## L21 HfNi2Al, (1 1 0)-oriented surface, 10.6-Å-thick slab
vdW-DF-cx results
remark: doubtful: it includes the strain energy of another functional's geometry
γ_surf: 2.12 J/m2

## Fe5Co4Ni (space group P4/m, no. 83), (1 1 0)-oriented surface, 8.8-Å-thick slab
r²SCAN+rVV10 results
remark: doubtful: it includes the strain energy of another functional's geometry
γ_surf: 3.20 J/m2

## AuCu5 (space group Cmmm, no. 65), (1 0 0)-oriented surface, 7.3-Å-thick slab
EAM (force field) results
γ_surf: 1.42 J/m2

## Hf3CSb (space group Cmcm, no. 63), (1 0 0)-oriented surface, 7.0-Å-thick slab
MACE-MPA-0 (machine-learned potential) results
γ_surf: 1.91 J/m2

## MgAu2AgAl2 (space group P-3m1, no. 164), (10-10)-oriented surface, 11.6-Å-thick slab
DFT-r2SCAN results
γ_surf: 1.20 J/m2

## W3Te4 (space group R-3, no. 148), (10-11)-oriented surface, 14.1-Å-thick slab
DFT-r2SCAN results
γ_surf: 0.29 J/m2

## ZrNbO4 (space group C2/m, no. 12), (0 0 1)-oriented surface, 19.2-Å-thick slab
MACE-MPA-0 (machine-learned potential) results
γ_surf: 0.52 J/m2

## AgCu3In (space group P-1), (001) surface, 6.1 Å film
DFT-r2SCAN results
remark: doubtful: it includes the strain energy of another functional's geometry
γ_surf: 0.99 J/m2

## Pd3AgCu2 (space group P-3m1, no. 164), (10-10)-oriented surface, 7.1-Å-thick slab
r²SCAN+SOC results
remark: doubtful: it includes the strain energy of another functional's geometry
γ_surf: 1.64 J/m2

## ScBiS2 (space group C2/c), (010) surface, 3.6 Å film
r²SCAN+SOC results
remark: doubtful: it includes the strain energy of another functional's geometry
γ_surf: 0.48 J/m2

## CoNi2Cu (space group I4/mmm, no. 139), (1 0 0)-oriented surface, 5.2-Å-thick slab
WC results
remark: doubtful: it includes the strain energy of another functional's geometry
γ_surf: 2.50 J/m2

## BaRhPd2Ga4 (space group R-3m, no. 166), (11-20)-oriented surface, 10.6-Å-thick slab
MACE-MPA-0 (machine-learned potential) results
γ_surf: 0.75 J/m2

## Fe3B (space group Pnma), (010) surface, 16.3 Å film
MACE-MPA-0 (machine-learned potential) results
γ_surf: 3.09 J/m2

## NbCoCuIn (space group F-43m), (110) surface, 6.5 Å film
MACE-MPA-0 (machine-learned potential) results
γ_surf: 1.44 J/m2

## CsSrBr3 (cesium strontium bromide) (space group R3c, no. 161), (11-20)-oriented surface, 16.7-Å-thick slab
DFT-PBEsol results
γ_surf: 0.20 J/m2

## La2RuSi (space group R3m, no. 160), (11-20)-oriented surface, 4.2-Å-thick slab
PET-MAD-S 1.6 (machine-learned potential) results
γ_surf: 0.98 J/m2